First-principles data

Crystal	Space group	Case	Method	Result
FePdNi6	P-6m2	neutral Ni vacancy (site 1 of 2), 24-atom cell	DFT (PBEsol)	mean outward shift of the defect site's first shell of neighbours -0.022 Å; largest shift of a host atom 0.131 Å
AgPdZr	P63/mmc	(10-10) surface, d_slab = 12.3 Å	HSE12s	work function 3.26 eV
RhY2Si2	P4/mbm	-	PET-MAD-S 1.6 (machine-learned potential)	energy of formation -1.02 eV per atom
In5P2AsSb2	F222	substitutional Fe on the In site (next to 4 Sb), 1 out of 15	HISS	computed widest gap near the Fermi level 0.359 eV; computed gap between filled and empty levels 0.000 eV; net spin moment of the cell 3 μB; largest spin moment on one atom 3.420 μB